First-principles data

orthorhombic VSnF8 (Cmmm); r2SCAN+rVV10; bulk modulus: 59 GPa